{"compound": "Ti(SeO3)(SeO4)", "space_group": "P3", "system": "element: Se", "method": "r2SCAN, initial state alone", "mean initial-state estimate of the Se 3d5/2 binding energy [eV]": 55.08, "range of the initial-state estimates of Se 3d5/2 over the sites [eV]": 0.59}